BaCaVO(PO<sub>4</sub>)<sub>2</sub> (space group P2<sub>1</sub>/c), (100) face, top layer half a layer of O, then half a layer of O and O by r²SCAN+U => surface energy per unit area 0.86 J/m^2
Ho2Zn(SO4)2(TeO3)2 (space group P-1), (010) surface, ending in O over O and OTe by DFT (r2SCAN) => surface energy per unit area 0.37 J/m^2
Zr<sub>5</sub>Mo (space group C2/m), (001) face, top layer half a layer of Zr, then Zr and Zr by DFT (r2SCAN) => surface energy per unit area 1.61 J/m^2
Zr6CN (space group P-31c), (0001) surface, ending in half a plane of N over 3 Zr by DFT (r2SCAN) => surface energy per unit area 2.03 J/m^2
Sr<sub>2</sub>MnMoO<sub>6</sub> (space group I4/m), (101) face, top layer half a layer of Mn, then O by r²SCAN+U => surface energy per unit area 1.10 J/m^2
stannite Cu2MnSnSe4 (space group I-42m), (001) surface, ending in half a plane of Cu over 2 Se, pattern: 1 of 2 that end so by DFT (r2SCAN) => surface energy per unit area 0.29 J/m^2
YScO<sub>3</sub> (space group P6<sub>3</sub>/mmc), (10-10) face, top layer ScO<sub>2</sub>, then Y<sub>2</sub>O<sub>2</sub> by DFT (r2SCAN) => surface energy per unit area 1.25 J/m^2
Fe<sub>3</sub>Si<sub>4</sub> (space group C2/m), (010) face, top layer Fe<sub>3</sub>Si<sub>4</sub>, then Fe<sub>3</sub>Si<sub>4</sub> by DFT (r2SCAN) => surface energy per unit area 1.85 J/m^2